DFT results

MgIn2S4 (space group P6_3mc) / HSE06@PBE / calculated smallest direct gap 1.562 eV
SrCaTi4O10 (space group P1), ε_biax = -3% in the (100) plane, all other strains zero / HSE12 / calculated band gap 5.02 eV
Zr3Pd3Al2Ga (space group Ama2) / PBEsol / energy relative to the Amm2 order with 33% unlike pairs 2.186 meV/atom
Sn3Se2Te (space group P2/m) / PET-OMAD-S (machine-learned potential) / bulk modulus 50 GPa
Mn2AlB2 MAB phase, under biaxial strain of +1.2% in the (100) plane / HSE06 / magnetic moment 0.20 μB/atom
ZrSn2S3Se3 (space group R3) / MACE-MPA-0 (machine-learned potential) (remark: doubtful: it includes the strain energy of another functional's geometry) / formation energy -0.67 eV/atom
In2Ga2AlSb5 (space group C2) / PET-OMat-S+D3(BJ) (machine-learned potential) / bulk modulus 46 GPa
CuNb2O6 (space group P4_2/mnm) / PBEsol / formation energy -2.18 eV/atom
PbSnBi2 (space group Fm-3m) / MACE-MPA-0 (machine-learned potential) / lowest optical phonon at the zone centre (negative if imaginary) 50.43 cm⁻¹
Sc3BiSeO5 (space group P21/m) / Hartree-Fock / calculated band gap 9.15 eV
Mg6Pd8PbAs (space group P2/m) / PBEsol / formation energy -0.60 eV/atom
Mn2GaS4 (space group Fd-3m) / PBEsol (remark: not the ground state) / transverse speed of sound in a polycrystal 2.486 km/s / elastic Debye temperature 299.3 K
Cs2Ag2NiPdSe4 (space group Pmm2) / HSE06 / electron effective mass 0.31 m_e
Cs3RbRhO4 (space group Cm), strained +5.4% in shear between [010] and [100] / r2SCAN / magnetic moment 0.33 μB/atom
SrTaO3 (space group I4/mcm) / MS1 / density of states within about 0.2 eV of the Fermi level 0.241 states/eV per atom
Li3NbSeTe3 (space group R3m) / PBEsol / bulk modulus 8 GPa
CrSnO2 (space group P6_3/mmc), 90° spiral magnetic order / LDA / magnetic moment 0.00 μB/atom
Rb2MoOCl5 (space group I4mm), ε_biax = +2% in the (110) plane, all other strains zero / LDA (remark: doubtful) / hole mass (harmonic mean over directions) 2.282 m_e
YRh3Si2 (space group P6/mmm) / r2SCAN / formation energy -1.09 eV/atom
MnFe5PtCo (space group Amm2) / PBEsol+DMFT / largest lasting moment of a d shell in the paramagnet 3.170 μB / largest instantaneous moment of a d shell 3.424 μB
SrCaZn4Al4N8 (space group P1) / HSE06 / calculated band gap 3.10 eV
TiSiGe (space group Fdd2) / r2SCAN / lattice constant a 4.912 Å / lattice constant b 8.642 Å / lattice constant c 8.423 Å / density 5.521 g/cm³ / mean distance to the nearest neighbour 2.578 Å / shortest distance from Si to its first shell of neighbours 2.576 Å
WSi2 (space group Pnma) / LAK / density of states within about 0.4 eV of the Fermi level 0.086 states/eV per atom
KHgBr3 (space group Pm-3m) / TPSS / density of states within about 0.2 eV of the Fermi level 0.161 states/eV per atom